Simulation summary

## YInSn [P3m1], (11-20) face, 6.9 Å thin film
TASK results
electronic density of states near the Fermi level (within about 0.2 eV): 0.490 states/eV per atom

## Z phase (NbCrN)
MS1 results
electronic density of states near the Fermi level (within about 0.2 eV): 0.374 states/eV per atom

## La2Zn2In [P4/mbm], (100) face, 10.8 Å thin film
AM05 results
electronic density of states near the Fermi level (within about 0.2 eV): 0.872 states/eV per atom

## Ti2Pd, (101) thin film, ≈12 Å thick, Ti → Hf substitution at the outermost Ti sites
HISS results
electronic density of states near the Fermi level (within about 0.2 eV): 0.608 states/eV per atom

## V4W3Cr [P4/mmm], (110) face, 4.3 Å thin film
r²SCAN results
electronic density of states near the Fermi level (within about 0.2 eV): 1.503 states/eV per atom

## MgPt2Zn2Ga2 [R-3m]
BEEF-vdW results
electronic density of states near the Fermi level (within about 0.2 eV): 0.239 states/eV per atom

## Pd4AuIn [C2/m], (100) surface, 8.4 Å film
LDA results
electronic density of states near the Fermi level (within about 0.2 eV): 0.790 states/eV per atom

## Ti6CBi2 [I4/mmm], (101) face, 14.5 Å thin film
WC results
remark: doubtful: the average over energy may be far from the value at the Fermi level itself, and can even change the other way
electronic density of states near the Fermi level (within about 0.2 eV): 1.107 states/eV per atom

## CaFeIrP2 [I-4m2], (100) face, 3.9 Å thin film
LDA results
electronic density of states near the Fermi level (within about 0.2 eV): 0.914 states/eV per atom
spin polarization around the Fermi energy: -24.79 %

## NaPoSe2 [I41/amd], (101) face, 10.7 Å thin film
HSE results
electronic density of states near the Fermi level (within about 0.2 eV): 0.126 states/eV per atom

## La6In2Sb [P-62m], (10-10) face, 22.6 Å thin film
r²SCAN results
electronic density of states near the Fermi level (within about 0.2 eV): 1.355 states/eV per atom

## Hf4RhPd [Cmmm], (100) face, 9.2 Å thin film
r²SCAN+SOC results
electronic density of states near the Fermi level (within about 0.2 eV): 0.711 states/eV per atom

## Pt2Cu5Ge [Pbam], (100) face, 5.2 Å thin film
r²SCAN results
remark: doubtful
electronic density of states near the Fermi level (within about 0.2 eV): 0.362 states/eV per atom

## Hf3AuCu2Zn3 [P-62m], (10-10) surface, 6.0 Å film
r²SCAN results
electronic density of states near the Fermi level (within about 0.2 eV): 1.098 states/eV per atom

## NbRh, (001) thin film, approximately 11 Å thick
optB86b-vdW+SOC results
electronic density of states near the Fermi level (within about 0.2 eV): 0.826 states/eV per atom

## Ta3Nb2Au [P4/mmm], (101) face, 12.6 Å thin film
r²SCAN results
electronic density of states near the Fermi level (within about 0.2 eV): 0.923 states/eV per atom

## La3W2N6 [I4/mmm], (101) surface, 3.9 Å film
HSE results
electronic density of states near the Fermi level (within about 0.2 eV): 0.232 states/eV per atom

## LaYInGa, (110) film, about 8 Å thick, with Tl for the outermost In
HSE results
electronic density of states near the Fermi level (within about 0.2 eV): 0.887 states/eV per atom

## NiCuAl [Cmcm], (010) surface, 11.7 Å film
EV93 results
remark: doubtful
electronic density of states near the Fermi level (within about 0.2 eV): 0.520 states/eV per atom

## Ta3Mo [C2/m]
N12 results
electronic density of states near the Fermi level (within about 0.2 eV): 1.006 states/eV per atom

## Mg5Rh6Sn [Cmmm], (010) surface, 19.7 Å film
rMS-RPBEl results
remark: doubtful
electronic density of states near the Fermi level (within about 0.2 eV): 0.458 states/eV per atom

## NiSiP2 [P3m1], (11-20) face, 5.2 Å thin film
r²SCAN results
electronic density of states near the Fermi level (within about 0.2 eV): 0.322 states/eV per atom

## Np2Pt2In [P4/mbm], (100) surface, 3.8 Å film
vdW-DF2 results
remark: not the ground state
electronic density of states near the Fermi level (within about 0.2 eV): 1.302 states/eV per atom
spin polarization around the Fermi energy: 52.37 %
maximum atom-resolved spin moment: 3.940 μ_B

## Zr2PS2 [R-3m], atomically thin sheet, 1L
BEEF-vdW results
electronic density of states near the Fermi level (within about 0.2 eV): 0.391 states/eV per atom